Calculated properties

MgFe2O3 (space group #12), at a pressure of 3 GPa by optB88-vdW (remark: not the ground state) → density of states within about 0.4 eV of the Fermi energy 0.657 states/eV per atom, max. atomic spin moment ms 3.391 μ_B
Ni2AgAl (space group #69) by HSE06 → density of states within about 0.4 eV of the Fermi energy 0.265 states/eV per atom, largest normal-mode wavenumber at the simulation cell's Brillouin-zone center 289.1 cm-1
V4SiGe3 (space group #146) by LAK → density of states within about 0.4 eV of the Fermi energy 0.539 states/eV per atom
TiSe (space group Pnma) by LDA → density of states within about 0.4 eV of the Fermi energy 0.616 states/eV per atom
YSc2Rh3Ni3In3 (space group #44) by SG4 → density of states within about 0.4 eV of the Fermi energy 0.649 states/eV per atom, E_mix (ref. ScRhNiIn and YRhNiIn, both F-43m) 3.420 meV per atom
Co2Pd5Pt (space group #139) by optB86b-vdW → density of states within about 0.4 eV of the Fermi energy 1.463 states/eV per atom, spin polarization P close to the Fermi level -56.09 %, max. atomic spin moment ms 2.019 μ_B
NiMn (space group Pmmn) by PBEsol → density of states within about 0.4 eV of the Fermi energy 1.461 states/eV per atom, largest normal-mode wavenumber at the simulation cell's Brillouin-zone center 317.9 cm-1
LiRh2Si (space group #71) by HSE06 → density of states within about 0.4 eV of the Fermi energy 0.184 states/eV per atom, largest normal-mode wavenumber at the simulation cell's Brillouin-zone center 507.7 cm-1
Ta4Se3S5 (space group #8) by vdW-DF2 → density of states within about 0.4 eV of the Fermi energy 0.513 states/eV per atom
Zn2YSi2 (space group P4/mmm) by optB88-vdW → density of states within about 0.4 eV of the Fermi energy 0.331 states/eV per atom
Sr4NiPtZn2N2 (space group #139) by r²SCAN → density of states within about 0.4 eV of the Fermi energy 0.647 states/eV per atom, largest normal-mode wavenumber at the simulation cell's Brillouin-zone center 827.8 cm-1, E_mix (ref. Sr2NiZnN and Sr2PtZnN, both P4/mmm) -9.480 meV per atom
BaSrAu4Ag2Zn4 (space group #12), at a pressure of 1.5 GPa by vdW-DF-cx → density of states within about 0.4 eV of the Fermi energy 0.365 states/eV per atom
ZrMo2N3 (space group R32) by PBEsol → density of states within about 0.4 eV of the Fermi energy 0.457 states/eV per atom, Voigt–Reuss–Hill shear modulus 156.1 GPa, VRH Young's modulus 404.8 GPa, elastic stiffness constant C11 563.6 GPa, elastic stiffness constant C12 221.6 GPa, elastic stiffness constant C13 201.6 GPa
Pd2AuSn2 (space group C2/m) by HSE12s → density of states within about 0.4 eV of the Fermi energy 0.260 states/eV per atom
Ba4AlGaTe8 (space group #6) by HSE06 → density of states within about 0.4 eV of the Fermi energy 0.061 states/eV per atom, E_mix (ref. Ba2AlTe4 and Ba2GaTe4, both P21/m) 0.026 meV per atom
Ag2CuAuSb2 (space group #115) by HSE06 → density of states within about 0.4 eV of the Fermi energy 0.248 states/eV per atom, largest normal-mode wavenumber at the simulation cell's Brillouin-zone center 152.3 cm-1, E_mix (ref. AgCuSb and AgAuSb, both P4/nmm) -1.115 meV per atom
La3Y3Bi3Te2Se (space group #8), at a pressure of 2 GPa by HISS → density of states within about 0.4 eV of the Fermi energy 0.365 states/eV per atom
Ba2SrLa3Ca6 (space group #107), ε_biax = -1.5% in the (110) plane by r²SCAN → density of states within about 0.4 eV of the Fermi energy 1.409 states/eV per atom, E_strained − E_unstrained 1.282 meV per atom, average in-plane stress (σxx + σyy)/2 (tensile > 0) -0.307 GPa
BaRuIrGe2 (space group #22) by AM05+U → density of states within about 0.4 eV of the Fermi energy 0.393 states/eV per atom
Ba2MgAgAu4Zn4 (space group #12) by r²SCAN → density of states within about 0.4 eV of the Fermi energy 0.414 states/eV per atom
Ca3Sn2Cu2As4 (space group P-3m1) by LDA → density of states within about 0.4 eV of the Fermi energy 0.125 states/eV per atom
Cu5Sn (space group #12) by WC → density of states within about 0.4 eV of the Fermi energy 0.289 states/eV per atom
CaMnAgGe2 (space group F222) by PBEsol → density of states within about 0.4 eV of the Fermi energy 0.480 states/eV per atom, spin polarization P close to the Fermi level -9.48 %, max. atomic spin moment ms 3.416 μ_B, E_mix (ref. CaAg2Ge2 and CaMn2Ge2, both I4/mmm) 62.58 meV per atom
Eu3Mg2Cu2P4 (space group #164), lattice parameters set to Ba3Mg2Cu2P4 values by LDA → density of states within about 0.4 eV of the Fermi energy 1.881 states/eV per atom, spin polarization P close to the Fermi level 95.92 %, max. atomic spin moment ms 6.749 μ_B
Sr4Ag3AuP2Sb2 (space group #44) by HSE12s → density of states within about 0.4 eV of the Fermi energy 0.036 states/eV per atom, E_mix (ref. Sr2Ag2PSb and Sr2Au2PSb, both P-6m2) 7.843 meV per atom
Cu2Al3 (space group #164) by PBEsol+SOC → density of states within about 0.4 eV of the Fermi energy 0.258 states/eV per atom
AlIn5P6 (space group #162) by r²SCAN → density of states within about 0.4 eV of the Fermi energy 0.316 states/eV per atom, largest normal-mode wavenumber at the simulation cell's Brillouin-zone center 287.1 cm-1
Ru2NiAl2 (space group #107) by AM05 → density of states within about 0.4 eV of the Fermi energy 1.090 states/eV per atom
TaNbCo6Al4 (space group #139), ε_biax = -0.75% in the (001) plane by r²SCAN → density of states within about 0.4 eV of the Fermi energy 0.479 states/eV per atom, E_strained − E_unstrained 1.698 meV per atom, average in-plane stress (σxx + σyy)/2 (tensile > 0) -2.896 GPa
LaInO (space group #129) by PBEsol+SOC → density of states within about 0.4 eV of the Fermi energy 0.425 states/eV per atom
Ca2Mn2Rh2AsP3 (space group #5) by r²SCAN → density of states within about 0.4 eV of the Fermi energy 0.456 states/eV per atom, largest normal-mode wavenumber at the simulation cell's Brillouin-zone center 433.2 cm-1, E_mix (ref. CaMnRhP2 and CaMnRhAs2, both I-4m2) 1.085 meV per atom
In2Y6Ga3Si (space group I4mm) by PBEsol → density of states within about 0.4 eV of the Fermi energy 0.670 states/eV per atom